First-principles data

r²SCAN+rVV10 run on substrate-free film of 7 cation layers cut parallel to (0001) from a wurtzite-type GaN crystal (P63mc), 2×2 lateral cell of 35 Å², positive face decorated with OH⁻ and negative face with H⁺, 3 per face per cell (remark: the same calculation in HSE06 missed its lab check; sensitive to the arrangement of H; the k-mesh can miss a band edge) finished: E_vac − E_VBM(bulk) at the positive polar surface = 5.19 eV, IE from the bulk valence band edge (P⁻ face) = 4.23 eV
DD-PBE0 on HSE06 geometries run on monoclinic HfO2 [P21/c], Lu_Hf-Ti_Hf, charge +1, spin 1, about C1 symmetry, nucleus: Lu with 7 O at 2.14 to 2.30 Å, part of the defect, 3.88 Å from the atom with the most spin (remark: the isotropic part lacks core polarization) finished: isotropic ¹⁷⁵Lu hyperfine coupling a = -16.5 MHz, anisotropic ¹⁷⁵Lu hyperfine constant b (A∥ = a + 2b) = -0.45 MHz
DD-r²SCAN run on monoclinic ZrO2, point defect N_O, O site with 3 Zr ligands, mean bond length 2.09 Å, net spin moment 0 μB when the charge is +3 and 1 μB when it is +2, metastable geometry at charge +2 (remark: one charge is never the lowest (negative U); the spin is unsure; a lower electronic state was found; the carrier changes its orbital on the way; one vibration describes it poorly; the host also self-traps holes; such barriers missed their lab check, and real ones can be far lower) finished: classical barrier for hole capture at charge state +2 (configuration-coordinate diagram) = 0.01 eV, Marcus activation energy for hole capture by the defect in charge state +2 = 0.10 eV
PW6B95-D3(BJ)//ωB97X-D3(BJ) run on product complex (PC) of the gas-phase protolysis reaction Sb(N(CH3)2)3 + CH3OH → Sb(N(CH3)2)2(CH3O) + HN(CH3)2, 2S+1 = 1 (remark: not checked against measurements) finished: H − H(separated reactants) at 298 K = -58.3 kJ/mol
r²SCAN+rVV10 run on hydroxylated Al2O3(0001) of the α phase, with 15.3 bridging OH groups per nm², reaction O-H* + Pt(acac)2 → O-Pt(acac)* + Hacac (first ligand exchange), cell area 1.37 nm² finished: zero-point energy correction to the activation barrier from the adsorbed state = -0.12 eV, ZPE contribution to the barrier height measured from the separated reactants = -0.12 eV, ΔZPE_ads (pre-reaction state) = 0.00 eV, zero-point energy correction to the reaction energy (separated reactants to separated products) = -0.04 eV
GGA-PBEsol run on Si0.5Ge0.5(100), with OH on each dimer's Si and H on its Ge, on alternate sides of the row, band of the symmetric C-H stretch of CH3 bonded to N (6 modes per cell) at the reacting site after the step O-H* + Hf(NMe2)4 → O-Hf(NMe2)3* + HNMe2, 1.2 nm² surface cell (remark: not checked against measurements; one random arrangement of the alloy; the product may have lower forms) finished: IR intensity per cell from the dynamic dipole normal to the surface = 90 km/mol
PBEsol ΔSCF on HSE06 geometries run on SiO2/Si(111) interface, Si atom (bonded to 4 Si at 2.31 to 2.35 Å; 4.0 Å from the defect's centre; 4.2 Å into the Si from the interface) at a Si vacancy (charge -1; spin moment 1 μB; 0.9 Å into the Si from the interface) in a stack (remark: atoms' shifts narrowly missed their lab check; one small model of the interface; the carrier is trapped on other atoms nearby; the frozen core made Si's shifts 12% too large in test molecules; not converged with the cell's size) finished: Si 2p binding energy shift due to initial-state effects, relative to the line averaged over the silicon interior before the defect is introduced = -0.52 eV
DD-PBE0 on HSE06 geometries run on cubic GaP, point defect Au_Ga, charge +1, spin 3/2, about Td symmetry, nucleus: P with 4 Ga at 2.36 to 2.37 Å, 5.95 Å from the atom with the most spin, mean of 12 alike (remark: the ground state is unsure) finished: spin density integrated over the atom's Voronoi cell = 0.041 electrons
detailed balance with unit sticking on rev-vdW-DF2 run on NO adsorbed on Al-terminated NiAl(100) (remark: this method missed its lab check on binding energies) finished: log10 of the thermal desorption rate constant k_des in s⁻¹ at 200 °C = -24.9, log10 of the thermal desorption rate constant k_des in s⁻¹ at 300 °C = -17.6, log10 of the thermal desorption rate constant k_des in s⁻¹ at 400 °C = -12.4
PW6B95-D3(BJ)//ωB97X-D3(BJ) run on metathesis reaction SiH2I2 + Al(CH3)2Cl → SiHClI2 + AlH(CH3)2 in the gas phase (remark: not checked against measurements) finished: ΔHr(T = 298 K) = 83.8 kJ/mol
HSE06-D3(BJ)//r²SCAN+rVV10 run on slab of Si(110) whose top-layer atoms are each capped with one H, etch step (*Si)(*SiH)2SiH + I(g) → (*Si)(*SiH)2Si• + HI(g) (I• taking H), cell area 1.25 nm² (remark: its k-points omit Γ, so the gap may be too wide) finished: theoretical thin-slab bandgap (before the etch step, surface states included) = 2.51 eV, highest occupied orbital energy of the initial slab on the absolute vacuum scale = -5.54 eV, E_LUMO − E_vac of the slab before reaction = -3.03 eV, theoretical post-step slab gap (thin slab, incl. surface states, free of gaseous products) = 1.57 eV, top of the slab's occupied states relative to vacuum at the end of the step, with any evolved gas removed = -5.28 eV, slab LUMO energy vs. vacuum after reaction, with any gas-phase product removed = -3.71 eV
B2GP-PLYP-D3(BJ)//ωB97X-D3(BJ) run on the gas-phase dissociative electron attachment e⁻ + Ni(CO)3(NCMe) → Ni(CO)2(NCMe)⁻ + CO, NCMe: acetonitrile (remark: not checked against measurements; the double hybrid and the other functionals disagree) finished: thermodynamic threshold (T = 0 K) = 1.57 eV
TASK run on V_N near the Al2SiO5/GaN(0001) interface, distance from interface 1 1.5 Å, within GaN, (0001) Ga-face in contact with Al2SiO5 (remark: one site in one model; the defect moves or rebonds away from this site; the same calculation in HSE06 missed its lab check) finished: ε(+1/-1) − E_VBM, GaN = 2.58 eV
DD-PBE0 on HSE06 geometries run on A-La2O3, O_i-O_i, charge -1, spin 1/2, about C1 symmetry, nucleus: O with 4 La at 2.34 to 2.42 Å and 1 O at 2.49 Å, 2.49 Å from the atom with the most spin (remark: this charge is never the stable one) finished: isotropic hyperfine parameter a for ¹⁷O = -18.7 MHz, A_dip(¹⁷O) (A∥ = A_iso + 2A_dip) = -16.7 MHz, ¹⁷O CQ = -0.63 MHz, spin density integrated over the atom's Voronoi cell = 0.095 electrons
RPBE on r²SCAN geometries run on ruthenium silicide RuSi [Pm-3m], Fe impurity, element-rich limits at μi = μi(pure element) or where a vacancy formation energy reaches zero, other compounds neglected (remark: not checked against measurements) finished: activation energy for interstitial diffusion at equilibrium under Ru-rich conditions, referenced to the most stable site = 5.70 eV, activation energy for interstitial diffusion at equilibrium under Si-rich conditions, referenced to the most stable site = 6.17 eV
r²SCAN+rVV10 run on Ge(110), with one H on each top Ge atom, etch step (*Ge)(*GeH)GeF2 → the surface without it + GeF2(g) (GeF2 leaving; once the site has reacted with 1 HF), 1.36 nm² cell (remark: its k-points omit Γ, so the gap may be too wide) finished: theoretical thin-slab bandgap (before the etch step, surface states included) = 2.05 eV, theoretical gap between the highest occupied and lowest unoccupied levels of the thin slab at the TS, including surface states = 0.79 eV, theoretical post-step slab gap (thin slab, incl. surface states, free of gaseous products) = 1.41 eV
r²SCAN run on nickel silicide NiSi2 [Fm-3m], fluorite lattice, pulled along [100], free to deform laterally and in shear (remark: past the first instability in r2SCAN) finished: lateral strain ε_lat normal to the plane containing the load axis and [010] at 70% longitudinal tensile strain = -11.3 %
r²SCAN with half a core hole run on a-InGaZnO4 at a low density of 4.75 g/cm³, O atom (neighbours Zn at 1.96 Å (which has 4 O), In at 2.17 Å (5 O), In at 2.18 Å (6 O), In at 2.27 Å (5 O)), quenched, defect-free, sample ID 8, 1 eV broadening applied, energy calibrant: measured ZnO peak (remark: not checked against measurements; a learned potential made the glass) finished: O K-edge absorption cross section at the 1st of 3 peaks = 1.04 Mb, maximum cross-section σ_max of O K-edge absorption peak 2 of 3 = 0.84 Mb, oxygen K-edge X-ray absorption cross section at peak 3 of 3 = 0.96 Mb
r²SCAN molecular dynamics run on initially bare Mo(100), then modified (added Cl: 7.6 per nm²), recoil ejection of Cl from the surface, kick along the outward normal to the Cl atom, which has 2 Cl-Mo bonds to the surface and is outermost, 0.79 nm² cell at 0 K (remark: this method missed its lab check on differences between elements' cohesive energies) finished: critical recoil energy = 4.52 eV, threshold recoil energy divided by the unrelaxed removal energy = 1.03
r²SCAN+rVV10 run on 5-layer stack of H-MoTe2 in AbA BcB AbA BcB CaC stacking, site order: bottom to top, uppercase = anion finished: lattice parameter fixed to that of the isolated monolayer = 3.536 Å
rev-vdW-DF2 run on Sc-doped Rh(110) (one substitutional Sc in the topmost layer) finished: Sc height above the topmost atoms of the clean surface = 0.24 Å, deviation of the scandium atom from the regular lattice position = 0.24 Å, d_min(Sc–Rh) = 2.71 Å, Bader charge of the scandium atom = 1.43 e, maximum host-atom displacement = 0.03 Å
PBEsol ΔSCF on r²SCAN+rVV10 geometries run on bare Pt(111), surface Pt atom (bonded to 9 Pt, and to Hf of the adsorbate; 0.1 Å above the adsorbate-free surface's top heavy atom; one of 2 alike) beside intact adsorbed Hf(NMe2)4, coverage 0.94 per nm² (remark: its lab check passed, but had no case like this) finished: EB(Pt 4f7/2) (EF = 0, calibrated to one experimental line) = 70.96 eV, EB(Pt 4f7/2) − EB(substrate Pt 4f7/2) = -0.11 eV
r²SCAN run on amorphous In-Ga-Zn oxide (In:Ga:Zn = 5:1:3), In atom (bonded to 5 O; 2.57 Å from the defect) at interstitial H (charge -1; as a hydroxyl; nearest metals Zn at 2.6 Å, Zn at 2.6 Å, In at 2.6 Å, In at 2.6 Å and Ga at 2.7 Å) (remark: not checked against measurements; a learned potential made the glass; metals trap two of the electrons, and in HSE06 such forms are almost never as stable as charge +1; includes a lasting rearrangement of the glass; without the cell's charged background, about 0.2 eV higher per unit of positive charge; with the core hole its sign may differ) finished: In 1s XPS binding energy shift (initial-state approximation) referenced to the mean of all In sites in the defect-free film = 0.06 eV, initial-state contribution to the In 1s binding energy shift, referenced to the same atom with no defect present = 0.20 eV
RPBE//rev-vdW-DF2 run on SiH3SiH2 adsorbed on Ru(0001) precovered with 5.9 Cl per nm², 1.02 nm² cell (remark: the same calculation in rev-vdW-DF2 missed its lab check on clean surfaces; an adsorbate has partly split; an adsorbed state may be short-lived) finished: E_ads − E_ads(clean surface), positive if weaker = 1.99 eV
harmonic transition-state theory on optB88-vdW//rev-vdW-DF2 run on surface reaction SiH3N(CH3)2(a) → N(CH3)2(a) + SiH3(a) on Si-terminated Mo3Si(110) with I preadsorbed at 5.9 atoms nm⁻², supercell area of 1.35 nm² (remark: the same calculation in rev-vdW-DF2 missed its lab check on clean surfaces' barriers; the layer rearranges into a higher form than its reference, and a lower one may exist; may be too fast, as any rise to the separated fragments isn't counted) finished: log10 of the forward rate constant in s⁻¹ at 200 °C = -15.7, log10 of the forward rate constant in s⁻¹ at 300 °C = -11.3, log10 of the forward rate constant in s⁻¹ at 400 °C = -8.2, log10 of the reactive sticking probability at 300 °C, assuming no blocking by the layer = -23.4
GGA-PBEsol run on amorphous SiO2 slab bearing 4.1 OH per square nanometer of surface, band of the symmetric Si-O stretch of OH bonded to Si (mixed with the Si-O stretch of OH bonded to Si; one mode per cell), 1.5 nm² surface cell (remark: such values missed their lab check in r2SCAN+rVV10; one small patch, and a learned potential made the glass) finished: harmonic normal-mode frequency = 876 cm-1
LAK on r²SCAN geometries run on amorphous In-Ga oxide (In:Ga = 2:1), O atom (bonded to 3 In and 1 Ga at 1.99 to 2.21 Å), defect-free, quenched sample 4 (remark: such values missed their lab check; a learned potential made the glass) finished: ¹⁷O NMR quadrupolar coupling parameter C_Q = 1.54 MHz
r²SCAN+rVV10 run on a free-standing (100) film of 6 cation layers cut from polar orthorhombic (Pca21) HfO2, polar axis c, 1×2 cell, bare, doped with 2 Nd for Hf and 1 O vacancy per 51 Å² cell, dopants in the middle layers (remark: not checked against measurements; the doped film is only metastable; the k-mesh can miss a band edge; 4f levels left out) finished: ionisation potential referenced to the higher of the two faces' vacuum levels = 7.67 eV, depth of the valence band maximum below the lower of the two surface vacuum levels = 6.90 eV, electron affinity of the surface with the higher vacuum level = 4.41 eV, E_vac − E_CBM on the side where the vacuum level is lower = 3.65 eV, theoretical energy band gap (counting any surface states) = 3.25 eV
r²SCAN+rVV10 run on SnF4 in its bulk form [I4/mmm], etch reaction SnF4(s) + 3 Hacnac(g) → SnF(acnac)3(g) + 3 HF(g) (acnac = 4-iminopent-2-en-2-olate) finished: overall reaction energy per removed atom = 1.88 eV
transition-state theory on HSE06-D3(BJ)//r²SCAN+rVV10 run on bare m-WO3(001) surface, etch step CHF3(g) → CHF2 (on 1 O) + F (on 1 W) (CHF3 breaking its C-F bond), 1.08 nm² supercell (remark: not checked against measurements; a lower path may exist) finished: base-10 logarithm of the forward rate per unoccupied site in s⁻¹, from the gas at 1 Torr, 25 °C = -28.1, base-10 logarithm of the forward rate per unoccupied site in s⁻¹, from the gas at 1 Torr, 250 °C = -15.5, base-10 logarithm of the forward rate per unoccupied site in s⁻¹, from the gas at 1 Torr, 600 °C = -8.7, lg(k/s⁻¹) at 25 °C, reactant already adsorbed = -22.7, lg(k/s⁻¹) at 250 °C, reactant already adsorbed = -7.9, lg(k/s⁻¹) at 600 °C, reactant already adsorbed = 0.0
rev-vdW-DF2//r²SCAN+rVV10 run on clean InN(0001) 2x2, In adatom model, neutral Sn atom on In's site, 1.30 nm² supercell (remark: r2SCAN+rVV10 missed its lab check; the polar slab has an unscreened field) finished: segregation energy E(adatom) − E(L5) = -0.23 eV, segregation energy from the fifth atomic plane to a site in the topmost plane that bears an adatom (negative means favourable) = -0.53 eV, ΔE_seg from the 5th to the 3rd atomic layer (negative favours segregation) = -0.20 eV
PBEsol + Landauer transport run on symmetric [1-10] tilt boundary Σ19 (116) with Si solute in its core in body-centred cubic W, on W sites, solute coverage 1.62 atoms/nm² (remark: the same calculation in r2SCAN missed its lab check on pure metals' clean boundaries; the functionals differ widely on the added resistance; may not be converged) finished: solute-induced increase in specific grain boundary resistance = 0.060 fΩ m², Sharvin-corrected specific resistance = 1.24 fΩ m², electron reflection coefficient R (mean) = 54.4 %, Landauer conductance per unit area = 0.4374 ×10¹⁵ S/m²